Computed values

[transition-state theory on r2SCAN+rVV10] amorphous SiO2 with 4.1 OH per nm², reaction O-H* + Ru(EtCp)2 → O-Ru(EtCp)* + EtCpH (Ru(EtCp)2 = bis(ethylcyclopentadienyl)ruthenium) at a full inhibitor layer of (dimethylamino)trimethylsilane (bound by SiMe3(NMe2) + H* → SiC3H9* + C2H7N; 2.8 per nm²), less one molecule per cell,, 1.45 nm² cell, gas at 10 Pa (remark: not checked against measurements; one patch of a glass that a learned potential made; the slab has a lower form; with estimated vibrations): log10 of the prefactor of desorption of the gaseous product in s⁻¹ (250 °C) = 20.5